| compound | space group | system | method | remark | result | measured |
|---|---|---|---|---|---|---|
| P-1 CaGe2O5(10-1) on Pca21 ZrO2(100) | - | - | r2SCAN+rVV10 with HSE06 band edges | - | VBO (film relative to the substrate) -0.392 eV; CBO (film relative to the substrate) -1.22 eV | - |
| Pm-3m HoTl(100) on Fm-3m LiF(100) | - | - | r2SCAN+rVV10 | - | minimum distance across the interface d_min 2.28 Å; dipole potential step across the interface 2.25 eV | - |
| interface of AlAs0.75Sb0.25 with AlAs0.5Sb0.5 on AlAs0.5Sb0.5(001) | - | - | HSE06 with spin–orbit coupling | - | CBO (second layer relative to the first layer) 0.202 eV; VBO (first layer relative to the second layer) -0.0961 eV; computed band gap E_g of the first layer 1.46 eV; computed band gap E_g of the second layer 1.57 eV | - |
| hexagonal MoS2(0001)/orthorhombic LaGaO3(110) junction | - | - | r2SCAN+rVV10 with HSE06 band edges | - | VBO (film relative to the substrate) 1.40 eV; CBO (film relative to the substrate) -2.66 eV | - |
| interface of GaN with In0.25Ga0.75N on GaN(10−10) | - | - | HSE06 with spin–orbit coupling | - | CBO (second layer relative to the first layer) -0.589 eV; computed band gap E_g of the first layer 3.22 eV; computed band gap E_g of the second layer 2.43 eV | - |
| I4/mmm Y2BiO2(001) on Imma Zn2SnO4(001) [spinel (100)] | - | - | r2SCAN+rVV10 with HSE06 band edges | this method failed a lab check: a barrier's change between two metals on one substrate | n-type barrier height -0.561 eV; p-type barrier height 3.38 eV | - |
| film of face-centered cubic Ag(111) on cubic GaP(110), coincidence cell 3 | - | - | r2SCAN+rVV10 with HSE06 band edges | this method failed a lab check: a barrier's change between two metals on one substrate | n-type barrier height 1.35 eV; p-type barrier height 0.858 eV | Ag on GaP: Schottky barrier for electrons 1.2 eV (300 K, n-type; average where reported values spread) |
| Fm-3m Pt(111) on Pm-3m YMg(111), fit 2 | - | - | r2SCAN+rVV10 | - | interfacial work of separation 4.78 J/m2; minimum distance across the interface d_min 2.64 Å; ΔΦ (film relative to the substrate) 3.00 eV | - |
| monolayer PtSeS stacked on monolayer Mo0.25W0.75Te2 | - | - | HSE06 with r2SCAN's spin-orbit shift | - | computed band gap E_g of the bottom layer 1.22 eV; computed band gap E_g of the top layer 2.11 eV | - |
| Tl5Cd6Sn2Te5F11 | P-4m2, #115 | without spin polarization | r2SCAN+rVV10 | - | mean atomic volume 23.7 Å³ per atom | - |
| tetragonal BaHI(001)/chalcopyrite AgAlTe2(101) junction | - | - | r2SCAN+rVV10 with HSE06 band edges | - | VBO (film relative to the substrate) -0.955 eV; CBO (film relative to the substrate) 0.576 eV | - |
| interface of In0.75Al0.1875Ga0.0625As with In0.25Al0.75Sb on In0.875Al0.125As(001) | - | - | HSE06 with spin–orbit coupling | - | CBO (second layer relative to the first layer) 1.05 eV; VBO (first layer relative to the second layer) -0.553 eV; computed band gap E_g of the first layer 0.651 eV; computed band gap E_g of the second layer 1.14 eV | - |
| NaCl-type InTe(111) on top of rhombohedral InF3(01-12) | - | - | r2SCAN+rVV10 | - | minimum distance across the interface d_min 2.21 Å; dipole potential step across the interface -0.851 eV | - |
| trigonal BeF2(10-10)/orthorhombic Ge2ON2(010) junction | - | - | r2SCAN+rVV10 with HSE06 band edges | - | VBO (film relative to the substrate) -3.84 eV; CBO (film relative to the substrate) 2.76 eV | - |
| Im-3m Fe(100) on Pnma SrHfO3(010) | - | - | r2SCAN+rVV10 | this method failed a lab check: work of separation | interfacial work of separation 2.11 J/m2 | - |
| Pm-3m RuAl(110) on Fm-3m Na2Te(110) | - | - | r2SCAN+rVV10 | this method failed a lab check: work of separation | interfacial work of separation 1.22 J/m2 | - |